Computed values

TiCdSi2O7 (space group C2) by HSE06 hybrid DFT → calculated smallest direct gap 4.686 eV, hole mass (harmonic mean over directions) 2.220 m_e, median energy of the optical transitions 10.59 eV
Ag-Au compound Ag5Au2 (space group I4/mmm), under biaxial strain of -1% in the (100) plane by HSE06 hybrid DFT (remark: doubtful: the k-mesh, or the interpolation on it, may be too coarse) → density of states within about 0.2 eV of the Fermi level 0.193 states/eV per atom
Fe2CoB2 (iron cobalt boride) (space group Immm), under 10 GPa pressure by N12 → density of states within about 0.2 eV of the Fermi level 0.801 states/eV per atom, spin polarisation near the Fermi level -29.86 %, largest spin moment on one atom 1.487 μB
SnAl2SrBa2S9 (space group P-3m1) by MACE-MPA-0 (machine-learned potential) → volume 23.1 Å³/atom
PN2Cl5 (space group P1) by PBEsol+D3 (remark: doubtful) → hole mass (harmonic mean over directions) 5.114 m_e
Co-Ga-Al-In compound Co3GaAl2In (space group C2/m), under biaxial strain of -1.5% in the (001) plane by DFT (PBEsol) → calculated band gap 0.00 eV
In4Al3Sb7 (space group R3m), +1.5% biaxial strain in the (0001) plane by DFT (PBEsol) → energy relative to the unstrained cell 4.308 meV/atom, mean in-plane stress, positive in tension 1.397 GPa
Ta3As2 (tantalum arsenide) (space group P4/m) by SevenNet-l3i5 (machine-learned potential) → bulk modulus 182 GPa
NiAs-type titanium monotelluride by r2SCAN meta-GGA → density of states within about 0.2 eV of the Fermi level 0.747 states/eV per atom, mean Fermi velocity 2.108 10⁵ m/s
Ir-Co-Ag compound IrCo3Ag (space group R3m) by DFT (PBEsol) → volume 12.6 Å³/atom
IrO3 (space group R-3c), -1% biaxial strain in the (11-20) plane by r2SCAN meta-GGA → density of states within about 0.2 eV of the Fermi level 0.438 states/eV per atom, energy relative to the unstrained cell 2.388 meV/atom, mean in-plane stress, positive in tension -3.248 GPa
Ca3Ni2O6 (calcium nickel oxide) (space group R-3c) by r2SCAN meta-GGA → density 4.477 g/cm³, mean distance to the nearest neighbour 2.039 Å, lattice constant a 9.027 Å, lattice constant c 10.52 Å, mean distance from the Ni site to its 6 nearest neighbours 1.996 Å
Cr-Co compound CrCo3 (space group I4/mmm), under biaxial strain of +1% in the (001) plane by mBEEF (remark: doubtful) → density of states within about 0.2 eV of the Fermi level 0.797 states/eV per atom, mean Fermi velocity 2.992 10⁵ m/s, spin polarisation near the Fermi level -53.75 %, largest spin moment on one atom 2.322 μB
SnBrI (space group Pnma), at the lattice parameters of SnClI by rVV10 → bulk modulus 29 GPa
pyrochlore V2Lu2O7 by HSE06 hybrid DFT → net moment 0.18 μB/atom; vs experimental value: saturation moment per atom 0.169 μB (pyrochlore, 4.2 K)
VCu8 (space group I4/mmm) by WC (remark: not the ground state) → density of states within about 0.2 eV of the Fermi level 0.730 states/eV per atom, spin polarisation near the Fermi level 36.47 %, largest spin moment on one atom 1.744 μB